First-principles data

We ran vdW-DF-C09 on a neutral copper vacancy in intermetallic CoCu2Al (R-3m) (36-atom cell, from the pure elements) (remark: doubtful: it includes the strain energy of another functional's geometry) and found that its defect formation enthalpy ΔHf is 1.41 eV.

When a neutral oxygen vacancy (next to 2 Ce and 2 Th) in thorium cerium oxide (Th2CeO6) (Immm) (36-atom cell, from the pure elements) is calculated with SevenNet-l3i5+D3(BJ) (machine-learned potential), the defect formation enthalpy ΔHf is 4.19 eV.

We ran r2SCAN+rVV10 on a neutral indium antisite on the scandium site (site 1 of 2) in yttrium scandium indium nitride (YScInN3) (P3m1) (36-atom cell, from the pure elements) and found that its defect formation enthalpy ΔHf is 4.48 eV.

When a neutral oxygen vacancy in rutile IrO2 (24-atom cell, O-rich) is calculated with r2SCAN, the defect formation enthalpy ΔHf is 3.73 eV.

We ran PET-OMat-S (machine-learned potential) on a neutral Zr vacancy in rock-salt ZrN (Fm-3m) (54-atom cell, Zr-rich) and found that its defect formation enthalpy ΔHf is 2.69 eV.

When a neutral thorium vacancy in intermetallic ThPt2 (Fd-3m) (24-atom cell, Pt-rich) is calculated with PBEsol, the defect formation enthalpy ΔHf is -2.58 eV.

When a neutral As vacancy (site 2 of 2) in Al4PAs2Sb (R3m) (32-atom cell, from the pure elements) is calculated with MACE-MPA-0 (machine-learned potential), the defect formation enthalpy ΔHf is 3.04 eV.

When a neutral nitrogen vacancy in Ca2NF (R-3m) (28-atom cell, from the pure elements) is calculated with SevenNet-0 (machine-learned potential), the defect formation enthalpy ΔHf is 2.86 eV.

When a neutral gallium vacancy (next to 1 As and 3 P) in Al2Ga3P4As (Imm2) (30-atom cell, from the pure elements) is calculated with PBE, the defect formation enthalpy ΔHf is 4.11 eV.

We ran PBE on a neutral germanium vacancy in a sheet of GaGeTe (24-atom cell, from the pure elements) (remark: doubtful: it includes the strain energy of another functional's geometry) and found that its defect formation enthalpy ΔHf is 1.89 eV.

We ran revPBE on a neutral silver vacancy (site 4 of 4) in intermetallic Ag6InSn (Pmm2) (32-atom cell, from the pure elements) (remark: doubtful: it includes the strain energy of another functional's geometry) and found that its defect formation enthalpy ΔHf is 0.56 eV.

When a neutral nitrogen vacancy in niobium molybdenum nitride (NbMoN2) (P-6m2) (48-atom cell, from the pure elements) is calculated with r2SCAN+D3(BJ), the defect formation enthalpy ΔHf is 0.54 eV.